Calculated properties

cyclo[C(O)CCHCHCHCHCHCH] adsorbed on Cu(111) by rev-vdW-DF2 → shortest adsorbate-to-substrate O–Cu bond distance 2.02 Å, shortest adsorbate-to-substrate C–Cu bond distance 2.01 Å, internal O-C bond length of the adsorbate 1.34 Å, maximum C–C bond distance in the adsorbate 1.47 Å